First-principles data

[HSE06] Mg2SiO4 (Cmc21, orthorhombic): calculated band gap = 6.8 eV; vs experimental value: Mg2SiO4 (forsterite, olivine, Pnma): band gap 8.8 eV (approximate)
[OFR2] Ir5Ni4 (I4/mmm, tetragonal), lattice fixed to that of Co5Ni4: calculated band gap = 0.0 eV
[TASK] NaGaBi (C2/m, monoclinic): calculated band gap = 0.0 eV
[HSE06] CaTiGe2O7 (C2), +1% biaxial strain in the (001) plane, other dimensions held: calculated band gap = 4.9 eV
[MS2] hcp Ru: calculated band gap = 0.0 eV; vs experimental value: band gap 0 eV (hexagonal, a metal, no gap)
[HSE06] Ni4Al (I4/m, tetragonal): calculated band gap = 0.0 eV
[B3PW91] KHSe (Cc, monoclinic): calculated band gap = 4.2 eV
[HSE06] Cu3BiTe4 (I-42m, tetragonal): calculated band gap = 0.0 eV